CaSn2 (space group R-3m)
functional: DFT-PBEsol
bulk modulus: 41 GPa

B2BaLaPt8 (space group P6/mmm)
functional: r²SCAN+D3(BJ)
density of states within about 0.4 eV of the Fermi level: 0.379 states/eV per atom

(001) AuHfNTi surface (space group Cmcm), 4.3 Å film
functional: DFT-r2SCAN
mean distance to the nearest neighbour: 2.297 Å
distance between the film's outermost nuclei: 2.783 Å
shortest distance between two atoms: 2.119 Å

BaZnS2O8 (space group P-3), neutral S interstitial, 36-atom cell, from the pure elements
functional: DFT-HSE06
defect formation energy: 3.40 eV